Formula & Symmetry & Theory & Effective mass of electrons [mₑ] \\
\hline
Al1 Ga1 In2 O6 & Cm & DFT-r2SCAN & 0.26 \\